Sr$_{2}$PtH$_{6}$ [Fm$\bar{3}$m] by r²SCAN -> calculated bandgap energy 0.00 eV
HgAl$_{2}$O$_{4}$ [Fd$\bar{3}$m] by HSE -> calculated bandgap energy 2.92 eV
Ni$_{3}$Zn$_{5}$ [Cmmm] by r²SCAN -> calculated bandgap energy 0.00 eV
CsSb(OH)4 [C2] by DD-RSH-CAM with spin-orbit coupling -> calculated bandgap energy 6.07 eV
Ga2SnI4 [C2/m] by r2SCAN+rVV10 -> calculated bandgap energy 1.52 eV
TbRh2In [Fm-3m, No. 225] by r²SCAN (remark: 4f levels left out) -> calculated bandgap energy 0.00 eV
Sn$_{4}$As$_{3}$ [R$\bar{3}$m] by r2SCAN+rVV10 -> calculated bandgap energy 0.00 eV [lab value: band gap = 0 eV (laitakarite type, a metal, no gap)]
vaterite calcium carbonate (Ama2 model) by HSE -> calculated bandgap energy 6.62 eV